First-principles data

CaGe2P2 in R-3m, sheet, 2 layers by r2SCAN (remark: doubtful) → vacuum work function 3.82 eV
Fe4Co3 in R-3m, (0001) surface, 5.7 Å film by HSE06 → vacuum work function 3.97 eV
YRu2GeSi in I4mm, (100) surface, 8.3 Å film by optB88-vdW → vacuum work function 4.59 eV
MgSc5Ni4 in P4/mmm, (110) surface, 8.9 Å film by r2SCAN → vacuum work function 3.45 eV
(100)-oriented WRu3 surface in I4/mmm, tetragonal, t_film = 7.6 Å by optB88-vdW → vacuum work function 4.93 eV
(001)-oriented WCr surface in Imma, orthorhombic, t_film = 12.8 Å by r2SCAN → vacuum work function 4.90 eV
(100)-oriented Pt8Al surface in I4/mmm, tetragonal, t_film = 4.1 Å by HSEsol → vacuum work function 5.26 eV
(11-20)-oriented PtPd2Ni4 surface in R3m, rhombohedral, t_film = 6.6 Å by r2SCAN → vacuum work function 4.53 eV
(100)-oriented Ta3Mo surface in I4/mmm, tetragonal, t_film = 9.2 Å by HSE06 → vacuum work function 4.81 eV
tantalum (Ta) in P6_3/mmc, hexagonal, (0001)-oriented surface, t_film = 13.7 Å by HSE06 → vacuum work function 3.13 eV; vs observed: Ta (Im-3m): work function = 4.12 eV (mean of several measurements)
FeNi5 in P4/mmm, (110) surface, 3.5 Å film by LDA → vacuum work function 4.91 eV
AuAg4Sn, thin (010)-oriented layer, with a thickness of about 9 Å, orientation given in the ordered crystal's own axes by r2SCAN → vacuum work function 4.34 eV